| Compound | System | Theory | Remark | O K-edge XAS peak cross-section (1st of 2 peaks) [Mb] | σ_abs at O K-edge peak 2 of 2 [Mb] |
|---|---|---|---|---|---|
| InGaZnO4 in the amorphous state | O atom (neighbours Ga at 1.96 Å (which has 5 O), Zn at 1.97 Å (4 O), In at 2.11 Å (6 O), In at 2.23 Å (6 O)), defect-free, quenched sample 2, 1 eV broadening, energy scale calibrated to ZnO's measured peak | r²SCAN with a full core hole | not checked against measurements; a learned potential made the glass | 1.21 | 0.78 |